hybrid DFT (HSE06) gives NaSr3Br7 (Cmcm, no. 63) a calculated minimum direct band gap of 4.98 eV and a calculated electronic band gap E_g with SOC included of 4.92 eV.
DFT (r2SCAN) gives Ti3Nb (P63/mmc, no. 194) an average Bader volume per Ti atom of 14.3 Å^3 and an average Bader volume per Nb atom of 27.2 Å^3.
DFT (r2SCAN) predicts that EuAg2Zn3 (P6/mmm, no. 191) has a mean net atomic charge of Eu from Bader analysis of 1.32 e, a mean net atomic charge of Ag from Bader analysis of -0.53 e and a mean net atomic charge of Zn from Bader analysis of -0.09 e.
DFT (r2SCAN) predicts that HT-TiPtGe has a formation energy of -0.8 eV per atom.
DFT (r2SCAN) gives ZrH2Se (R3m) a r2SCAN band gap without spin-orbit coupling of 0.61 eV.
r²SCAN+rVV10 gives C14H14BrNO3 (P-1, no. 2) a distance to the convex hull of 200 meV/atom, an E_coh of 4.95 eV per atom and a ρ of 1.69 g/cm^3.
DFT (r2SCAN) gives CaCr2Al10 (P4/nmm, no. 129) a formation energy of -0.2 eV per atom.
r²SCAN+U+rVV10 predicts that Ti3SeBr7 (P3) has a volume magnetization μ_0M of 0.12 T.
DFT (r2SCAN) predicts that MgVNi2 (P4/mmm, no. 123) has a real part of the relative permittivity at 633 nm of 7.4 and a dielectric loss factor ε″ at 633 nm wavelength of 24.
DFT (r2SCAN) predicts that the Mössbauer signal from 189Os nuclei in Sc4OsGa3 (P4/mmm, no. 123) has a δ(Os) relative to the ¹⁸⁹Ir source of -0.91 mm/s.
r²SCAN+U predicts that Ba7Ca2Mn3V2O20 (R-3m, no. 166) has a m_e* (DOS) of 9.0 m_e, a N_C (300 K) of 6.8e+20 cm^-3, an energy offset of the next same-spin conduction band of 0.00 eV, a m_h of 2.9 m_e, a DOS effective mass m*_DOS (holes) of 2.7 m_e and an effective DOS N_v (T = 300 K) of 1.1e+20 cm^-3.
DFT (r2SCAN) gives YBC (C2/m) a Drude plasma frequency of 4.06 eV, a square root of the mean-square Fermi velocity of 6.54 ×10⁵ m/s, a ρ_0λ product of 20.3 ×10⁻¹⁶ Ω m², a minimum plasma frequency of 3.33 eV, a largest principal plasma frequency of 5.13 eV and a ρλ product along the best axis of 14.0 ×10⁻¹⁶ Ω m².
DFT (r2SCAN) predicts that CeNi2P2 (I4/mmm, no. 139) has a ρλ figure of merit along the worst transport axis of 22.1 ×10⁻¹⁶ Ω m².
r²SCAN+U gives EuZn13 (Fm-3c, no. 226) an average spin moment per Eu atom including induced moments of 7.16 μ_B.
DFT (r2SCAN) gives Ru2GaSn (Fm-3m, no. 225) a λ at the reflectance dip of 410 nm and a dip reflectance of 37 %.
DFT (r2SCAN) gives Mg6NiCu (Amm2, no. 38) a Ni 3d PDOS at E_F (states/eV/Ni atom) of 0.52 and a Cu 3d PDOS at E_F (states/eV/Cu atom) of 0.047.
DFT (r2SCAN) predicts that Y6PtAs2S3 (C2/m, no. 12) has an unscreened plasma energy of the conduction electrons of 2.65 eV, a minimum unscreened ħω_p over polarizations of 1.89 eV, a lowest bulk plasmon energy of 13.11 eV, a percentage of solar radiation absorbed by an opaque slab of 57 %, a daylight transmittance of a 10 nm film of 61 % and a spectral width of the hyperbolic regime of 0.00 eV.
DFT (r2SCAN) predicts that Au3Zn2Al2 (C2/m, no. 12) has an unscreened plasma energy of the conduction electrons of 7.21 eV, a minimum unscreened ħω_p over polarizations of 6.56 eV, a lowest bulk plasmon energy of 12.69 eV, a plasmonic figure of merit −ε′/ε″ at 633 nm of 0.58, a percentage of solar radiation absorbed by an opaque slab of 28 % and a daylight transmittance of a 10 nm film of 22 %.
DFT (r2SCAN) gives Au10Ga2Bi (P-1, no. 2) a n(Au 5d) per atom summed over filled states of 9.7, a mean energy of the filled gold 5d states measured from the Fermi level of -4.41 eV, a n(Ga 4s) per atom summed over filled states of 1.3, a mean energy of the filled gallium 4s states measured from the Fermi level of -6.98 eV, a n(Ga 4p) per atom summed over filled states of 2.3 and a mean energy of the filled gallium 4p states measured from the Fermi level of -4.33 eV.
DFT (r2SCAN) predicts that ZrPdGa2 (Cmcm, no. 63) has a cell volume per atom of 17 Å³ per atom.
DFT (r2SCAN) predicts that Sc2WO6 (P321, no. 150) has a shear modulus of 74.5 GPa, a tensile modulus of 195 GPa, a Poisson's ratio (μ) of 0.31, a ρ of 5.84 g/cm^3, a modulus of hydrostatic compression of 171 GPa and an elastic anisotropy index Aᵁ of 0.18.
hybrid DFT (HSE06) gives C16H20BrN (P21) a calculated minimum direct band gap of 4.49 eV and a calculated electronic band gap E_g with SOC included of 4.47 eV.
r²SCAN+U shifted to the HSE06 gap gives SnVF5 (Immm, no. 71) a refractive index for 589 nm light polarised parallel to the a-axis of 1.64, an index of refraction for b-polarized light (589 nm) of 1.66 and an index of refraction along c at a wavelength of 589 nm of 1.71.
r²SCAN+rVV10 gives Sc5HfSb6 (C2/m, no. 12) (remark: metallic, and in good metals electrons carry most of the heat) a Pugh ratio (K/G) of 1.70, a P-wave velocity V_P of 4.69 km s⁻¹, a transverse acoustic velocity of 2.69 km s⁻¹, a Debye velocity of 2.99 km s⁻¹, a Θ_D of 305 K and a minimum lattice thermal conductivity of 0.66 W/(m·K).